Computed values

1. In1 O3 Sc1 (11-20) surface (space group #160), 3.4 Å film: LDA (remark: doubtful: it includes the strain energy of another functional's geometry) surface energy per unit area 1.31 J m-2
2. Ca1 H1 Sb1 Zn1 (space group #166): optB88-vdW electron effective mass 0.66 m_0
3. Ga2 Ir2 Mg1 Ni1 Zr3 (space group #38): optB88-vdW calculated band gap 0.00 eV
4. C1 Ge3 Sn4 (space group #8): PET-OMAD-S (machine-learned potential) (remark: doubtful: the cell and its end members may not have kept one structure) mixing energy relative to SnGe and SnC in the C2/m structure 111.8 meV atom⁻¹